First-principles data

| formula | theory | remark | exchange rate per path with a surface atom at 25 °C [s⁻¹] | exchange rate per path with a surface atom at 100 °C [s⁻¹] | exchange rate per path with a surface atom at 250 °C [s⁻¹] | exchange rate per path with a surface atom at 400 °C [s⁻¹] |
|---|---|---|---|---|---|---|
| one Co atom adsorbed on two Rh monolayers grown pseudomorphically on Cu(111) | transition-state theory on r2SCAN+rVV10 | not checked against measurements; probably depends on the cell's size; the slab's magnetism may be an artefact; the added element's arrangement is assumed; the prefactor is assumed, and may be tenfold off | 5.0 | 1100 | 560000 | 1.7e+07 |